anion dissociation (LaCl$_{3}$(CO)⁻ → LaCl$_{2}$(CO) + Cl⁻, gas phase) | ωB97M-V//ωB97X-D3(BJ) (remark: not checked against measurements) | D(0 K): 3.16 eV
gas-phase dissociation Hdmae⁺ → NMe2⁺ (rearranged) + CH2CH2OH, parent molecule: 2-dimethylaminoethanol | ωB97M-V//ωB97X-D3(BJ) (remark: not checked against measurements) | D(0 K): 1.55 eV
gas-phase dissociation Ti(NCO)(NMe2)3⁺ → Ti(NMe2)3 + NCO⁺ | ωB97M-V//ωB97X-D3(BJ) (remark: not checked against measurements) | D(0 K): 9.10 eV
gas-phase dissociation MoO2Cl2(thf)⁺ (in loosely held pieces) → MoOCl2(thf)⁺ + O, thf: tetrahydrofuran | ωB97M-V//ωB97X-D3(BJ) (remark: not checked against measurements) | D(0 K): 3.18 eV
the gas-phase dissociation SeCl(NEt2)⁻ (in loosely held pieces) → Se(NEt2)⁻ + Cl | ωB97M-V//ωB97X-D3(BJ) (remark: not checked against measurements) | D(0 K): 2.83 eV
gas-phase dissociation MnCp(CO)(N2)⁺ → Mn(CO)(N2)⁺ + Cp | ωB97M-V//ωB97X-D3(BJ) (remark: not checked against measurements; a ground state's spin is unsure) | D(0 K): 3.49 eV
gas-phase dissociation Hf(EtCp)(NMe2)3⁺ → Hf(EtCp)(NMe2)2 + NMe2⁺ (rearranged) | ωB97M-V//ωB97X-D3(BJ) (remark: not checked against measurements) | D(0 K): 2.98 eV
gas-phase dissociation MgPhCl⁻ → MgPh⁻ + Cl | ωB97M-V//ωB97X-D3(BJ) (remark: not checked against measurements) | D(0 K): 4.41 eV
gas-phase dissociation AsMe2(OtBu)⁻ → AsMe(OtBu)⁻ + CH3 | ωB97M-V//ωB97X-D3(BJ) (remark: not checked against measurements; the ion is at best metastable) | D(0 K): 1.31 eV
the gas-phase dissociation Hf(GeH3)(NMe2)3⁻ → Hf(GeH3)(NMe2)2 + NMe2⁻ | ωB97M-V//ωB97X-D3(BJ) (remark: not checked against measurements; the ion is at best metastable; a dipole-bound anion wouldn't show in this basis) | D(0 K): 3.73 eV
gas-phase dissociation CrCpF⁻ → CrF⁻ + Cp | ωB97M-V//ωB97X-D3(BJ) (remark: not checked against measurements) | D(0 K): 3.11 eV
gas-phase dissociation W(CO)5(SMe2)⁺ → W(CO)4(SMe2)⁺ + CO | ωB97M-V//ωB97X-D3(BJ) (remark: not checked against measurements; far from the other functionals) | D(0 K): 1.51 eV
the gas-phase dissociation NbCl5(OMe2)⁺ → NbCl4(OMe2) + Cl⁺ | ωB97M-V//ωB97X-D3(BJ) (remark: not checked against measurements) | D(0 K): 6.13 eV
gas-phase dissociation W(CO)4(NMe3)⁺ (rearranged) → W(CO)3(NMe3)⁺ + CO | ωB97M-V//ωB97X-D3(BJ) (remark: not checked against measurements; far from the other functionals) | D(0 K): 1.46 eV
gas-phase dissociation In(NMe2)3⁺ → In(NMe2)2 + NMe2⁺ (rearranged) | ωB97M-V//ωB97X-D3(BJ) (remark: not checked against measurements) | D(0 K): 1.08 eV
gas-phase dissociation Sb(tBu)Cl2⁺ → Sb(tBu)Cl + Cl⁺ | ωB97M-V//ωB97X-D3(BJ) (remark: not checked against measurements) | D(0 K): 8.04 eV